First-principles data

| formula | space group | theory | electrical resistivity of a square nanowire 8 nm wide at 300 K (with SOC) [μΩ cm] |
|---|---|---|---|
| HgPd2 | Immm | DFT (PBEsol) | 10.2 |
| InPt2Sb | P-6m2 | DFT (PBEsol) | 17.4 |
| LiPt | P-6m2 | DFT (PBEsol) | 8.4 |
| IrLi | P63/mmc | DFT (PBEsol) | 15.4 |
| ReTa2Tc | Fm-3m | DFT (PBEsol) | 23.2 |
| CaCdTlY | F-43m | DFT (PBEsol) | 43.6 |
| LiPtH | P4/mmm | DFT (PBEsol) | 5.7 |
| BaPt | P63/mmc | DFT (PBEsol) | 94.8 |
| IrLu2Pd | Fm-3m | DFT (PBEsol) | 15.0 |